Simulation summary

Task: estimate the PBEsol ΔSCF on r2SCAN+rVV10 geometries result for a Br atom (bonded to Al, and to 3 Cu of the surface) of intact adsorbed AlBr3 on bare Cu(111) (coverage 1.14 per nm²) (remark: not checked against measurements).
Answer: Br 3d5/2 CLS vs. Al-bonded Br in gas-phase AlBr3 (WF of the adsorbate-free surface added) -2.48 eV

Q: What does HSE06 ΔSCF on r2SCAN+rVV10 geometries give for a Br atom (bonded to H, and to Al of the surface; donating an H bond to F) of intact adsorbed HBr on amorphous Al2O3 surface at a coverage of 7.2 F atoms per nm² (θ = 0.90 nm⁻²) (remark: not checked against measurements; one small patch, and a learned potential made the glass; the surface is metastable, as it has a lower form; a bond of the surface opens)?
A: The Br 3d5/2 XPS chemical shift referenced to the Br atom bonded to H in the free HBr molecule is -0.25 eV.